Formula; Space group; Case; Method; Remark; La's donor level below the conduction-band bottom, by HSE06 [eV]; Defect's deepest level by HSE06, from the nearer band edge [eV]
MgSc2O4; Fd-3m; La on Mg's site; a hydrogen-like model (on r²SCAN's band mass); a hydrogen-like estimate; 0.07; 0.07